MgPdY [P-62m, hexagonal] was studied in r2SCAN, where its formation energy per atom equals -0.70 eV/atom.
the Nb2PdSi2 (101) surface [P4/mbm, tetragonal] (slab thickness = 12.7 Å) was studied in r2SCAN, where its N(E) within ~0.2 eV of E_F equals 0.574 states/eV per atom.
Within HSE06, PdRu6 [C2/m, monoclinic] is found to have a volume of 13.5 Å^3/atom.
the Ni3V2 (100) surface [Cmcm, orthorhombic] (slab thickness = 12.6 Å) was studied in r2SCAN, where its N(E) within ~0.2 eV of E_F equals 0.783 states/eV per atom, its degree of spin polarisation around E_F equals 8.00 % and its maximum atom-resolved spin moment equals 1.107 Bohr magnetons.